Calculated properties

We ran transition-state theory on optB88-vdW//r2SCAN+rVV10 (no better than guessing on published processes) on the initial uptake of (2,4-dimethylpentadienyl)(ethylcyclopentadienyl)ruthenium after the inhibitor bis(dimethylamino)dimethylsilane (100 Pa; a layer with a one-molecule gap in each cell wherever it stays, which leaves SiOCH with none) on clean Ru(0001) vs. SiOCH modelled as methylated a-SiO2 with 2.8 Si-CH3/nm² and 1.4 OH/nm² (precursor at 10 Pa) (remark: r2SCAN+rVV10 missed its lab check on sticking probabilities; first steps on ideal surfaces, not a film's selectivity; one patch of a glass that a learned potential made; the slab may have a lower form; this approach missed its lab check on selectivity; uptake on Ru(0001) may be too high; uptake on SiOCH may be too low) and found that its log10[uptake rate on Ru(0001) / uptake rate on SiOCH] at 250 °C is 7.7 and its log10[uptake rate on Ru(0001) / uptake rate on SiOCH] at 350 °C is 6.8.